DFT results

Compound & Case & Method & Remark & Electric quadrupole coupling constant C_Q of the O-17 nucleus [MHz] & Quadrupolar asymmetry parameter η_Q \\
\hline
am-InGaZnO₄ & O atom (bonded to 2 In and 1 Zn; 2.91 Å from the defect) at an O vacancy holding two H (charge +2; as one H on metal and a hydroxyl; the missing O was bonded to 3 In and 1 Zn; nearest metals In at 2.0 Å, In at 2.3 Å, In at 2.4 Å, Zn at 2.4 Å and Zn at 3.0 Å) & r2SCAN meta-GGA & such values missed their lab check; a learned potential made the glass & 5.11 & 0.55 \\